| Compound | System | Theory | Remark | IR intensity per cell with the field normal to the surface [km/mol] |
|---|---|---|---|---|
| α-cristobalite SiO2(101) with 4.9 single silanols per nm² | band of the bend of OH bonded to Hf and Si (one mode per cell) at the reacting site before the step O-HfCl3* + H2Se → O-HfCl2(SeH)* + HCl (earlier: HfCl4 binds at O-H and loses Cl as HCl), 1.6 nm² cell | HSE06-D3(BJ) | not checked against measurements | 120 |